Computed values

Ir3HfSc2 (P4/mmm, #123), Hf 4f core-level photoemission, reference: hafnium, in space group 194
functional: DFT (r2SCAN)
binding energy E_B (E_F = 0): 14.88 eV
XPS chemical shift: 0.68 eV
initial-state BE shift: 0.39 eV
final-state screening contribution to the chemical shift: 0.30 eV

K2C6O4Br2·2H2O (P21/c)
functional: hybrid DFT (HSE06)
high-frequency dielectric constant: 2.97
refractive index (RI): 1.72
birefringence: 0.237
sub-bandgap reflectance: 0.071
α_el: 24.4 Å³ per formula unit